Formula & Space group & Functional & Width of hyperbolic range [eV] & Mean interband ε2 from 800 to 2500 nm \\
\hline
La2Au3GaAl4 & P-4m2 & r²SCAN & 0.00 & 28 \\
Ca2RhZn3Ge4 & P-4m2 & r²SCAN & 0.00 & 33 \\
La2Pd2Sn & P4/mbm & r²SCAN & 0.00 & 33 \\
Ti4Nb3Pt2 & P-3m1 & r²SCAN & 0.00 & 60 \\
Y3Cu4Al7 & C2/m & r²SCAN & 0.00 & 42 \\
CaPd2P2 & P4/nmm & r²SCAN & 0.00 & 37 \\
Ag3Zn2Ga4 & P3m1 & r²SCAN & 0.00 & 72 \\
CaPd4Cu2 & I4/mmm & r²SCAN & 0.00 & 34 \\
CaPd3Cu2 & P6/mmm & r²SCAN & 0.00 & 29 \\
Ir5AuZn6 & Immm & r²SCAN & 0.00 & 27 \\
Sc3AgZn8 & P3m1 & r²SCAN & 0.00 & 46 \\
BaNi2As4 & Immm & r²SCAN & 0.00 & 26 \\